DFT results

NaScZr2O6 [P4/mmm]
functional: DFT-PBEsol
formation energy per atom: -2.92 eV/atom